First-principles data

fluorinated monoclinic HfO2(-111), with 18.3 F per nm², reaction Hf(Me2amd)2* + 2 F* → Hf vacancy + HfF2(Me2amd)2(g) (Me2amd = N,N'-dimethylacetamidinate) at a top Hf atom (originally bonded to already come out onto the surface, 6.3 Å from its site, and has 6 F), in a rebuilt form of the surface, 1.31 nm² cell | r2SCAN+rVV10 (remark: not checked against measurements; includes a rearrangement of the surface; the surface has many rebuilt forms, and lower ones may exist; the surface is metastable, as it has a lower form) | E_des of the etch product 4.25 eV
fluorinated β-Ga2O3(010), with 11.6 F per nm², reaction Ga(C2H5)* + 2 F* → Ga vacancy + GaF2(C2H5)(g) at a top Ga atom (originally bonded to 3 F and 2 O), 1.37 nm² cell | rev-vdW-DF2//r2SCAN+rVV10 (remark: not checked against measurements; the surface is metastable, as it has a lower form) | E_des of the etch product 3.74 eV
Ru(0001) carrying one adatom, reaction Ru(hfac)* → Ru(hfac)(g) at the added Ru atom (originally bonded to 3 Ru), 1.57 nm² surface cell | RPBE//r2SCAN+rVV10 (remark: not checked against measurements; another spin state is close in energy; its electronic state is in doubt) | E_des of the etch product 2.10 eV
alpha-AlF3 (01-12) slab with one surplus AlF3 formula unit on the surface, reaction Al(CH3)* + 2 F* → AlF2(CH3)(g) at the added Al atom (originally bonded to 5 F), 1.92 nm² surface cell | RPBE//r2SCAN+rVV10 (remark: not checked against measurements) | E_des of the etch product 1.73 eV
FeCl2(10-14), reaction Fe(PMe3)2* + 2 Cl* → Fe vacancy + FeCl2(PMe3)2(g) at a top Fe atom (originally bonded to 5 Cl), 1.50 nm² surface cell | r2SCAN+rVV10 (remark: not checked against measurements; includes a rearrangement of the surface; the vacancy's form may be peculiar to r2SCAN+rVV10) | E_des of the etch product 1.71 eV
β-PbF2(111), reaction Pb(CH3)* + F* → Pb vacancy + PbF(CH3)(g) at a top Pb atom (originally bonded to 7 F), 1.35 nm² cell | r2SCAN+rVV10 (remark: not checked against measurements; the vacancy's form may be peculiar to r2SCAN+rVV10) | E_des of the etch product 2.15 eV
fluorine-terminated rutile SnO2(110) at 9.3 F nm⁻², reaction Sn(HCOO)* + 3 F* → Sn vacancy + SnF3(HCOO)(g) at a top Sn atom (originally bonded to 5 O and 1 F), 1.29 nm² surface cell | r2SCAN+rVV10 (remark: not checked against measurements; a state may be metastable; sensitive to the slab's thickness) | E_des of the etch product 5.62 eV
BaF2(111), reaction Ba* + 2 F* → Ba vacancy + BaF2(g) at a top Ba atom (originally bonded to 7 F), 1.48 nm² surface cell | rev-vdW-DF2//r2SCAN+rVV10 (remark: not checked against measurements) | E_des of the etch product 5.50 eV
LaF3(0001), reaction La(acac)3* → La vacancy + La(acac)3(g) at a top La atom (originally bonded to 9 F), 1.33 nm² surface cell | HSE06-D3(BJ)//r2SCAN+rVV10 (remark: not checked against measurements; a state may be metastable) | E_des of the etch product 4.74 eV
GaF3(01-12) (6-fold coordinated site), reaction Ga(CH3)3* → Ga vacancy + Ga(CH3)3(g) at a top Ga atom (originally bonded to 6 F), 2.01 nm² surface cell | ωB97M-V//r2SCAN+rVV10 (remark: not checked against measurements; a state may be metastable) | E_des of the etch product 2.84 eV
ZrF4 (β polymorph), (-111) surface, reaction ZrBr2* + 2 F* → Zr vacancy + ZrF2Br2(g) at a top Zr atom (originally bonded to 6 F), 1.80 nm² surface cell | rev-vdW-DF2//r2SCAN+rVV10 (remark: not checked against measurements; a state may be metastable) | E_des of the etch product 1.57 eV
F-covered amorphous HfO2 (6.7 F atoms/nm²), reaction HfH4* → Hf vacancy + HfH4(g) at a top Hf atom (originally bonded to 5 F and 1 O), 1.19 nm² surface cell | RPBE//r2SCAN+rVV10 (remark: not checked against measurements; one patch of a glass that a learned potential made; the surface is metastable, as it has a lower form) | E_des of the etch product 3.58 eV
ZnF2(110), reaction Zn(HCOO)* + F* → Zn vacancy + ZnF(HCOO)(g) at a top Zn atom (originally bonded to 5 F), 1.65 nm² surface cell | HSE06-D3(BJ)//r2SCAN+rVV10 (remark: not checked against measurements) | E_des of the etch product 3.95 eV
clean In2O3(111) slab with the bixbyite structure, reaction InCl3(NMe3)2* + 3 H* (on O) → In vacancy holding 3 H + InCl3(NMe3)2(g) at a top In atom (originally bonded to 5 O), 1.78 nm² surface cell | r2SCAN+rVV10 (remark: not checked against measurements; a state may be metastable) | E_des of the etch product 1.62 eV
HfF4(100), reaction Hf(HCOO)3* + F* → Hf vacancy + HfF(HCOO)3(g) at a top Hf atom (originally bonded to 6 F), 1.52 nm² surface cell | rev-vdW-DF2//r2SCAN+rVV10 (remark: not checked against measurements) | E_des of the etch product 4.08 eV
InF3(01-12), reaction InH3* → In vacancy + InH3(g) at a top In atom (originally bonded to 6 F), 1.17 nm² cell | ωB97M-V//r2SCAN+rVV10 (remark: not checked against measurements; a state may be metastable) | E_des of the etch product 2.67 eV